HfCu2Al in P63/mmc, (10-10) surface, 3.6 Å film
functional: BEEF-vdW
remark: doubtful: it includes the strain energy of another functional's geometry
surface energy: 2.06 J/m2

CrCo5Ga4(101) slab in P4/mmm, 8.3 Å film
functional: GGA-PBEsol
surface energy: 2.66 J/m2

YMn2B2(100) slab in I4/mmm, 6.9 Å film
functional: PET-OMat-S (machine-learned potential)
surface energy: 2.05 J/m2

YScRhPt(110) slab in P4mm, 7.0 Å film
functional: LDA
remark: doubtful: it includes the strain energy of another functional's geometry
surface energy: 1.50 J/m2

Sc5Ru4Pt(101) slab in P4/mmm, 9.4 Å film
functional: HSEsol
remark: doubtful: it includes the strain energy of another functional's geometry
surface energy: 2.53 J/m2

YScInN3(010) slab in Pmmn, 7.1 Å film
functional: LDA
remark: doubtful: it includes the strain energy of another functional's geometry
surface energy: 1.19 J/m2

DyNiIn2(001) slab in Cmcm, 3.7 Å film
functional: WC
remark: doubtful: it includes the strain energy of another functional's geometry
surface energy: 1.33 J/m2

La6ZnBi2(10-10) slab in P-62m, 7.5 Å film
functional: GGA-PBEsol
surface energy: 0.93 J/m2

Ca5ZnO6(010) slab in C2/m, 5.0 Å film
functional: HSE06
surface energy: 1.64 J/m2

Ba2Rh(10-10) slab in P-3m1, 15.4 Å film
functional: mBEEF
remark: doubtful: it includes the strain energy of another functional's geometry
surface energy: 0.34 J/m2

LaCuIn3(100) slab in I4mm, 9.0 Å film
functional: PET-OMAD-S (machine-learned potential)
surface energy: 0.80 J/m2

BaPt4In6(001) slab in I-42m, 5.0 Å film
functional: r²SCAN+SOC
surface energy: 1.02 J/m2

NbAu4(110) slab in I4/m, 13.5 Å film
functional: WC
remark: doubtful: it includes the strain energy of another functional's geometry
surface energy: 1.54 J/m2

V8Mo in I4/mmm, (100) surface, 4.5 Å film
functional: r²SCAN+SOC
remark: doubtful: it includes the strain energy of another functional's geometry
surface energy: 2.75 J/m2

CaAgBi in P63mc, (10-10) surface, 8.3 Å film
functional: BEEF-vdW
remark: doubtful: it includes the strain energy of another functional's geometry
surface energy: 0.67 J/m2

Hf6InN in R-3, (11-20) surface, 4.2 Å film
functional: r²SCAN
surface energy: 2.04 J/m2

InGa3PSb3(010) slab in P1, 8.5 Å film
functional: PET-OMAD-S (machine-learned potential)
surface energy: 0.46 J/m2

BaCaNi4Ge2 in P-6m2, (11-20) surface, 10.2 Å film
functional: PET-OMat-S (machine-learned potential)
surface energy: 1.01 J/m2

AuIn in P63/mmc, (10-10) surface, 14.9 Å film
functional: r²SCAN+SOC
remark: doubtful: it includes the strain energy of another functional's geometry
surface energy: 0.67 J/m2

WNi3Zn2(110) slab in P4/mmm, 7.5 Å film
functional: HSE06
remark: doubtful: it includes the strain energy of another functional's geometry
surface energy: 2.18 J/m2

MgScNi(001) slab in Cmcm, 9.4 Å film
functional: LDA
remark: doubtful: it includes the strain energy of another functional's geometry
surface energy: 1.46 J/m2

Ca3STe2 in P63/mmc, (10-10) surface, 11.0 Å film
functional: PBEsol+D3(BJ)
remark: doubtful: the cells may differ in a second way, such as a distortion that only some of them made, so their differences needn't come from the stated change
surface energy: 1.39 J/m2

Mg3IrCu2 in P-3m1, (10-10) surface, 11.4 Å film
functional: GGA-PBEsol
surface energy: 1.57 J/m2

Hg3S2Se(010) slab in Cc, 12.7 Å film
functional: SevenNet-l3i5 (machine-learned potential)
surface energy: 0.12 J/m2

VMo2C2(11-20) slab in R-3m, 8.9 Å film
functional: PET-OMat-S (machine-learned potential)
surface energy: 2.79 J/m2

ordered CoIn0.2Al0.8(110) slab in P4/mmm, 6.0 Å film
functional: BEEF-vdW
remark: doubtful: it includes the strain energy of another functional's geometry
surface energy: 1.98 J/m2

LiGeBiTe3(11-20) slab in P3m1, 8.5 Å film
functional: PET-OMat-S (machine-learned potential)
surface energy: 0.20 J/m2

FrAlGe(101) slab in P4/nmm, 7.9 Å film
functional: r²SCAN
surface energy: 0.39 J/m2

CaPbO3 in Pnma, (001) surface, 8.5 Å film
functional: MACE-MPA-0 (machine-learned potential)
surface energy: 0.89 J/m2

CsS3 in P-1, (010) surface, 9.1 Å film
functional: rSCAN
remark: doubtful: it includes the strain energy of another functional's geometry
surface energy: 0.09 J/m2

Cd4HgSTe4 in R3m, (11-20) surface, 6.8 Å film
functional: HISS
remark: doubtful: it includes the strain energy of another functional's geometry
surface energy: 0.26 J/m2

FeRhCo2 in I-4m2, (100) surface, 5.4 Å film
functional: r²SCAN+rVV10
remark: doubtful: it includes the strain energy of another functional's geometry
surface energy: 2.65 J/m2